Calculated properties

BH3 on α-cristobalite SiO2(101) with 2.4 trimethylsiloxy and 2.4 OH groups per nm², molecular adsorption, coverage 0.61 nm⁻² by RPBE-D3//r2SCAN+rVV10 (remark: not checked against measurements; distant slab atoms move, so it may depend on the cell's size; one of several forms of this termination; counts from the monomer, though the vapour can be largely dimers; at best metastable, as a reacted form is lower in r2SCAN+rVV10) → binding energy to the surface (negative if bound) -0.64 eV
chlorine adatom on bromine-terminated silicon (100)-(2×1) with one bromine atom on each dimer atom, areal density of adsorbates: 0.85 nm⁻² by rev-vdW-DF2//r2SCAN+rVV10 (remark: not checked against measurements) → binding energy to the surface (negative if bound) -1.44 eV, adsorption energy E_ads, with ½ E(Cl2) as the adsorbate reference -0.02 eV
clean Ru(0001) surface, trihydrido(trimethylamine)aluminium adsorbed, 1.01 nm² surface unit cell by transition-state theory on rev-vdW-DF2//r2SCAN+rVV10 (remark: this method missed its lab check on desorption) → Arrhenius parameter Ea of molecular desorption at 250 °C 3.99 eV, log10(k_des/s⁻¹) for molecular desorption at 150 °C -30.0, log10(k_des/s⁻¹) for molecular desorption at 250 °C -20.9, log10(k_des/s⁻¹) for molecular desorption at 350 °C -14.8, log10(k_des/s⁻¹) for molecular desorption at 450 °C -10.3
a-Si3N4 with 4.3 NH2/nm² and 4.3 NH/nm², reaction N-H* + WF6 → N-WF5* + HF, cell footprint 1.16 nm², gas pressure set to 10 Pa by transition-state theory on HSE06-D3(BJ)//r2SCAN+rVV10 (remark: r2SCAN+rVV10 missed its lab check on sticking probabilities; its edge-sharing tetrahedra may be unusually reactive; one patch of a glass that a learned potential made; the adsorbed molecule has a nearly broken bond; the saddle may be that of another motion; the slab has a lower form) → Arrhenius Ea of the reaction from the adsorbed state at 250 °C 0.56 eV, base-10 logarithm of the unimolecular rate constant from the adsorbed state in s⁻¹ at 250 °C 10.5
amorphous InGaZnO4 (cooled at 3 K/ps), In atom (bonded to 6 O at 2.10 to 2.52 Å), defect-free, quenched sample 4 by r2SCAN with semicore states (remark: such values missed their lab check, which had only other elements; a learned potential made the glass) → C_Q(¹¹⁵In) 242 MHz
In-Ga-Zn oxide (amorphous, 1:2:1 metal atomic ratio), O atom (bonded to 2 In and 1 Ga; 3.22 Å from the defect) at an O vacancy (charge 0; the missing O was bonded to 3 In; nearest metals In at 1.8 Å, In at 2.0 Å, In at 2.6 Å, Ga at 3.4 Å and Ga at 4.0 Å) by DFT (r2SCAN) (remark: not checked against measurements; a learned potential made the glass; includes a lasting rearrangement of the glass; with the core hole its sign may differ) → O 1s XPS binding energy shift (initial-state approximation) referenced to the mean of all O sites in the defect-free film -0.27 eV, initial-state contribution to the O 1s binding energy shift, referenced to the same atom with no defect present 0.03 eV
the aqueous cleavage of the B-F bond of [B(OH)3-F]⁻ by OH⁻, 3 further explicit waters, etchant at 1 mol/L, dissociative path by DLPNO-CCSD(T)/CBS//B3LYP-D4 plus ωB97M-V/SMD solvation (remark: this method missed its lab check; continuum solvation is poor at so high a charge) → ΔG‡ at 25 °C (maximum rise in G from the reactants or any prior minimum) 66.2 kJ mol⁻¹, log10 of the pseudo-first-order Eyring rate constant per bond in s⁻¹ at 25 °C and 1 mol/L etchant 1.2
gas-phase reaction CH2CHCHCCH2 → CH2CCHCCH + H2 by optB88-vdW//PBE0-D3(BJ) (remark: not checked against measurements) → ΔH_rxn at 298 K 177.6 kJ mol⁻¹